First-principles data

Q: What does a collision-limit estimate on PBE0-D3(BJ) give for the gas-phase reaction [NbI5]2 → 2 NbI5 (remark: not checked against measurements)?
A: The log10 of the upper limit to the high-pressure-limit rate constant (s⁻¹) at 200 °C is 11.9.

Task: estimate the a collision-limit estimate on PBE0-D3(BJ) result for the gas-phase reaction Pb(OEt)4 → Pb(OEt)3 + OEt (remark: not checked against measurements).
Answer: log10 of the upper limit to the high-pressure-limit rate constant (s⁻¹) at 200 °C 3.1, log10 of the upper limit to the high-pressure-limit rate constant (s⁻¹) at 300 °C 6.2 and log10 of the upper limit to the high-pressure-limit rate constant (s⁻¹) at 400 °C 8.4

Q: What does a collision-limit estimate on r²SCAN-D4//PBE0-D3(BJ) give for the gas-phase reaction [LuBr3]2 → 2 LuBr3 (remark: not checked against measurements)?
A: The log10 of the upper limit to the high-pressure-limit rate constant (s⁻¹) at 200 °C is -4.7, the log10 of the upper limit to the high-pressure-limit rate constant (s⁻¹) at 300 °C is -0.6 and the log10 of the upper limit to the high-pressure-limit rate constant (s⁻¹) at 400 °C is 2.4.

Q: What does a collision-limit estimate on CCSD(T)//PBE0-D3(BJ) give for the gas-phase reaction MnCp(CO)2(NH3) → MnCp(CO)2 + NH3 (remark: not checked against measurements; a ground state's spin is unsure; a large T1 diagnostic)?
A: The log10 of the upper limit to the high-pressure-limit rate constant (s⁻¹) at 200 °C is 4.5, the log10 of the upper limit to the high-pressure-limit rate constant (s⁻¹) at 300 °C is 7.0 and the log10 of the upper limit to the high-pressure-limit rate constant (s⁻¹) at 400 °C is 8.7.

Task: estimate the a collision-limit estimate on ωB97M(2)//PBE0-D3(BJ) result for the gas-phase reaction WF5(hmds) → WF5 + hmds (hmds: bis(trimethylsilyl)amido) (remark: not checked against measurements).
Answer: log10 of the upper limit to the high-pressure-limit rate constant (s⁻¹) at 200 °C -18.0, log10 of the upper limit to the high-pressure-limit rate constant (s⁻¹) at 300 °C -11.0 and log10 of the upper limit to the high-pressure-limit rate constant (s⁻¹) at 400 °C -6.1

Task: estimate the a collision-limit estimate on ωB97M-V//PBE0-D3(BJ) result for the gas-phase reaction CrO2(OtBu)2 → CrO2(OtBu) + OtBu (remark: not checked against measurements; unsure, as CCSD(T) disagrees).
Answer: log10 of the upper limit to the high-pressure-limit rate constant (s⁻¹) at 200 °C -9.7, log10 of the upper limit to the high-pressure-limit rate constant (s⁻¹) at 300 °C -4.3 and log10 of the upper limit to the high-pressure-limit rate constant (s⁻¹) at 400 °C -0.5

Q: What does a collision-limit estimate on r²SCAN-D4//PBE0-D3(BJ) give for the gas-phase reaction TiCp2(NEt2)2 → TiCp2(NEt2) + NEt2 (remark: not checked against measurements)?
A: The log10 of the upper limit to the high-pressure-limit rate constant (s⁻¹) at 200 °C is 3.3, the log10 of the upper limit to the high-pressure-limit rate constant (s⁻¹) at 300 °C is 6.4 and the log10 of the upper limit to the high-pressure-limit rate constant (s⁻¹) at 400 °C is 8.5.

Q: What does a collision-limit estimate on ωB97M-V//PBE0-D3(BJ) give for the gas-phase reaction Rh(Me-amd)3 → Rh(Me-amd)2 + Me-amd (Me-amd: N,N'-dimethylacetamidinato) (remark: not checked against measurements)?
A: The log10 of the upper limit to the high-pressure-limit rate constant (s⁻¹) at 200 °C is -5.1, the log10 of the upper limit to the high-pressure-limit rate constant (s⁻¹) at 300 °C is -0.5 and the log10 of the upper limit to the high-pressure-limit rate constant (s⁻¹) at 400 °C is 2.7.

Task: estimate the a collision-limit estimate on PBE0-D3(BJ) result for the gas-phase reaction MoCl3(NH2)2 → MoCl3(NH2) + NH2 (remark: not checked against measurements).
Answer: log10 of the upper limit to the high-pressure-limit rate constant (s⁻¹) at 200 °C -6.3, log10 of the upper limit to the high-pressure-limit rate constant (s⁻¹) at 300 °C -1.8 and log10 of the upper limit to the high-pressure-limit rate constant (s⁻¹) at 400 °C 1.3

Q: What does a collision-limit estimate on ωB97M(2)//PBE0-D3(BJ) give for the gas-phase reaction AuCl(NCMe) → AuCl + MeCN (NCMe: acetonitrile) (remark: not checked against measurements)?
A: The log10 of the upper limit to the high-pressure-limit rate constant (s⁻¹) at 200 °C is -2.2, the log10 of the upper limit to the high-pressure-limit rate constant (s⁻¹) at 300 °C is 1.3 and the log10 of the upper limit to the high-pressure-limit rate constant (s⁻¹) at 400 °C is 3.7.

Task: estimate the a collision-limit estimate on CCSD(T)//PBE0-D3(BJ) result for the gas-phase reaction ZrF(OH)3 → ZrF(OH)2 + OH (remark: not checked against measurements).
Answer: log10 of the upper limit to the high-pressure-limit rate constant (s⁻¹) at 200 °C -40.6, log10 of the upper limit to the high-pressure-limit rate constant (s⁻¹) at 300 °C -30.5 and log10 of the upper limit to the high-pressure-limit rate constant (s⁻¹) at 400 °C -23.5

Task: estimate the a collision-limit estimate on ωB97M(2)//PBE0-D3(BJ) result for the gas-phase reaction AlH3 → AlH2 + H (remark: not checked against measurements).
Answer: log10 of the upper limit to the high-pressure-limit rate constant (s⁻¹) at 200 °C -22.3, log10 of the upper limit to the high-pressure-limit rate constant (s⁻¹) at 300 °C -15.5 and log10 of the upper limit to the high-pressure-limit rate constant (s⁻¹) at 400 °C -10.7